At the SevenNet-0 (machine-learned potential) level, RbYIn$_{2}$F$_{6}$ (R3) shows a second-order elastic constant C$_{44}$ of 10.93 GPa, a ν$_{VRH}$ of 0.249, a longitudinal wave velocity of the polycrystalline aggregate of 2.354 km/s, a S-wave velocity of the polycrystalline material of 1.361 km/s and a Θ$_{D}$ (elastic) of 156.6 K.